Compound & System & Functional & Remark & Infrared intensity I_⊥ (per cell, field perpendicular to the surface plane) [km/mol] \\
\hline
α-cristobalite SiO₂(101) surface with 4.9 single silanol groups per nm² & band of the symmetric Si-O stretch of O bonded to C and Si (mixed with the skeletal bend at Si bonded to C and three O; one mode per cell) at the reacting site after the step O-H* + Si(nPr)(OMe)3 → O-Si(nPr)(OMe)2* + MeOH, 1.6 nm² cell & GGA-PBEsol & not checked against measurements; the product may have lower forms & 18 \\